Calculated properties

compound	system	theory	remark	result
gaseous RuOCl4	name: tetrachlorooxoruthenium	B2GP-PLYP-D3(BJ)//ωB97X-D3(BJ)	not checked against measurements; this method's vertical and adiabatic electronic energies are in an impossible order, so at least one is poor	VIE 10.42 eV; IE_ad (rearranged cation structure) 10.69 eV
gaseous SnMe3(NMe2)	name: (dimethylamido)trimethyltin	CCSD(T)//ωB97X-D3(BJ)	not checked against measurements	VIE 7.70 eV; adiabatic IP 7.10 eV
gaseous Mo(NCMe)2	name: bis(acetonitrile)molybdenum	ωB97M-V//ωB97X-D3(BJ)	not checked against measurements	VIE 7.53 eV; IE_ad (rearranged cation structure) 5.11 eV; vertical electron affinity 0.74 eV; vertical detachment energy of the anion 1.79 eV
gaseous SnCl3(OEt)	name: trichloro(ethoxo)tin	CCSD(T)//ωB97X-D3(BJ)	not checked against measurements	VIE 10.80 eV; vertical electron affinity 0.81 eV; electron affinity (adiabatic) 2.13 eV; vertical detachment energy of the anion 3.44 eV
gaseous MgCp(NCO)	name: (cyclopentadienyl)(isocyanato)magnesium	CCSD(T)//ωB97X-D3(BJ)	not checked against measurements	VIE 9.38 eV; adiabatic IP 8.93 eV; electron affinity (adiabatic) 0.43 eV; vertical detachment energy of the anion 1.30 eV
gaseous SbCl2(NiPr2)	name: dichloro(diisopropylamido)antimony	PBE0-D3(BJ)//ωB97X-D3(BJ)	not checked against measurements	VIE 8.09 eV; electron affinity (adiabatic) 1.40 eV; vertical detachment energy of the anion 3.05 eV
gaseous SeCl(NHtBu)	name: (tert-butylamido)chloroselenium	ωB97M-V//ωB97X-D3(BJ)	not checked against measurements	VIE 8.68 eV; AEA (anion consists of loosely bound fragments) 1.86 eV